Calculations on hexagonal Sr-Au compound SrAu2 (P6/mmm) (biaxially strained by -1.5% in the (0001) plane, cell otherwise fixed) with r2SCAN yield a minimum optical phonon frequency ω_min at the Γ point (imaginary modes negative) of 47.02 1/cm.

With PBEsol, we obtain for rhombohedral rubidium potassium tin oxide (RbKSn2O3) (R-3m) ((0001) in-plane biaxial strain of +0.5%) a minimum optical phonon frequency ω_min at the Γ point (imaginary modes negative) of -42.81 1/cm.

With PBE, we obtain for tetragonal barium scandium bismuth oxide (Ba2ScBiO6) (P4/mmm) a minimum optical phonon frequency ω_min at the Γ point (imaginary modes negative) of 76.43 1/cm.

With PET-MAD-S 1.6 (machine-learned potential), we obtain for tetragonal NaInClI (P4/mmm) a minimum optical phonon frequency ω_min at the Γ point (imaginary modes negative) of -101.5 1/cm.

Calculations on TiTaAl2 (Cmmm) with PBEsol yield a minimum optical phonon frequency ω_min at the Γ point (imaginary modes negative) of 125.6 1/cm.

Calculations on monoclinic PdVGeSi (Pm) with PET-OMat-S (machine-learned potential) yield a minimum optical phonon frequency ω_min at the Γ point (imaginary modes negative) of 104.9 1/cm.

Calculations on trigonal manganese vanadium arsenide (MnVAs2) (P-3m1) with SevenNet-0 (machine-learned potential) yield a minimum optical phonon frequency ω_min at the Γ point (imaginary modes negative) of 108.9 1/cm.

With PET-OMat-S (machine-learned potential), we obtain for orthorhombic Sc2NbVMg4Sb4 (C222) a minimum optical phonon frequency ω_min at the Γ point (imaginary modes negative) of 51.93 1/cm.

Calculations on hexagonal lithium bromide (LiBr) (P63mc) (lattice fixed to that of LiCl) with PET-MAD-S 1.6 (machine-learned potential) yield a minimum optical phonon frequency ω_min at the Γ point (imaginary modes negative) of 31.61 1/cm.

Calculations on orthorhombic indium gallium aluminum antimonide (InGa3AlSb5) (Imm2) with PBE yield a minimum optical phonon frequency ω_min at the Γ point (imaginary modes negative) of 35.48 1/cm.

Calculations on trigonal BaSi2 with PET-OMat-S (machine-learned potential) yield a minimum optical phonon frequency ω_min at the Γ point (imaginary modes negative) of 134.5 1/cm.

Calculations on hexagonal tungsten molybdenum selenide (WMoSe4) (P-6m2) ((0001) in-plane biaxial strain of +0.8%) with GFN1-xTB (tight binding) (remark: doubtful: it relaxed to a cell whose proportions differ from the given one's by over 8%) yield a minimum optical phonon frequency ω_min at the Γ point (imaginary modes negative) of 18.87 1/cm.

Calculations on ZnSiN2 (P3m1) (at 3 GPa) with MACE-MPA-0 (machine-learned potential) yield a minimum optical phonon frequency ω_min at the Γ point (imaginary modes negative) of 160.8 1/cm.

With vdW-DF-C09, we obtain for tetragonal AgO4I (I-42m) ((001) in-plane biaxial strain of +0.5%) a minimum optical phonon frequency ω_min at the Γ point (imaginary modes negative) of 79.12 1/cm.

Calculations on cubic Hf-Zr-Mo compound HfZrMo4 (F-43m) (pressure: 10 GPa) with MACE-MPA-0 (machine-learned potential) yield a minimum optical phonon frequency ω_min at the Γ point (imaginary modes negative) of 120.0 1/cm.

Calculations on hexagonal Ba-Ag-Au-Bi compound Ba2AgAuBi2 (P-6m2) (uniaxial strain ∥ [0001]: -1%) with PET-OMat-S (machine-learned potential) yield a minimum optical phonon frequency ω_min at the Γ point (imaginary modes negative) of 17.70 1/cm.

Calculations on anatase TiO2 (C2/c before relaxation) with PBEsol yield a minimum optical phonon frequency ω_min at the Γ point (imaginary modes negative) of 140.0 1/cm, a ⟨ε∞⟩ of 6.716, a n∞ (orientational average) of 2.592 and a birefringence n∥ − n⊥ relative to the optic axis of -0.113. When it is measured, the electronic permittivity is 6.25 (anatase, at 600 nm), the refractive index is 2.55 (anatase, in air) and the size of the birefringence is 0.073 (anatase, at 589 nm, uniaxial negative).

Calculations on hexagonal copper manganese phosphide (CuMnP) (P-62m) with MACE-MPA-0 (machine-learned potential) (remark: doubtful: it relaxed to a cell whose proportions differ from the given one's by over 8%) yield a minimum optical phonon frequency ω_min at the Γ point (imaginary modes negative) of 82.71 1/cm.

Calculations on 1T-NiTe2 (P-3m1) (-2% biaxial strain in the (0001) plane) with LDA yield a minimum optical phonon frequency ω_min at the Γ point (imaginary modes negative) of 93.62 1/cm.

With PBE+D3(BJ), we obtain for trigonal Te (P3121) a minimum optical phonon frequency ω_min at the Γ point (imaginary modes negative) of 82.41 1/cm.

With PET-MAD-S 1.6 (machine-learned potential), we obtain for trigonal lead germanide (PbGe3) (P3m1) (lattice fixed to that of SnGe3) a minimum optical phonon frequency ω_min at the Γ point (imaginary modes negative) of 22.84 1/cm.

With PBE+D3(BJ), we obtain for 2H-SiC a minimum optical phonon frequency ω_min at the Γ point (imaginary modes negative) of 262.1 1/cm.

Calculations on NaCl-type SrTe ((001) in-plane biaxial strain of +0.8%) with PBE yield a minimum optical phonon frequency ω_min at the Γ point (imaginary modes negative) of 101.7 1/cm.

With PBEsol, we obtain for AlBNAs (R3m) (-0.75% biaxial strain in the (0001) plane) a minimum optical phonon frequency ω_min at the Γ point (imaginary modes negative) of 151.5 1/cm.